HSE06 on r2SCAN geometries run on amorphous InGaZnO4 cooled from the melt at 3 K/ps, O atom (neighbours Ga at 1.84 Å (which has 4 O), Ga at 1.85 Å (4 O), Zn at 2.06 Å (5 O); H at 2.27 Å; 2.27 Å from the defect) at an O vacancy holding one H (charge -1; as H on metal; the missing O was bonded to 3 In; nearest metals In at 1.9 Å, In at 1.9 Å, In at 2.0 Å, Zn at 2.9 Å and Ga at 3.5 Å) (remark: such values missed their lab check; a learned potential made the glass; metals trap two of the electrons, and in HSE06 such forms are almost never as stable as charge +1; includes a lasting rearrangement of the glass) finished: quadrupole coupling C_Q of ¹⁷O = -3.83 MHz, field-gradient asymmetry η = 0.76